DFT results

Task: estimate the rev-vdW-DF2//r²SCAN+rVV10 result for the reaction AlCl* + F* + HCl(g) → AlCl2* + HF(g) at a top Al atom (originally bonded to 5 F) on 5-coordinate surface site on α-AlF3(01-12) (1.92 nm² cell) (remark: not checked against measurements; a state may be metastable).
Answer: reaction energy of the ligand's uptake 0.54 eV